Simulation summary

## monoclinic Ga2O3, (Ca_Ga–Li_Ga) defect complex, charge -2, spin 1/2, on the Ga site with 4 O at a mean 1.84 Å and the Ga site with 6 O at a mean 2.00 Å, about C1 symmetry, nucleus: Ca with 6 O at 2.15 to 2.36 Å, part of the defect, 2.28 Å from the atom with the most spin
PBEsol on HSE06 geometries results
quadrupole coupling eQVzz/h of ⁴³Ca: -3.41 MHz
net spin on the atom (in its Voronoi cell): -0.001 electrons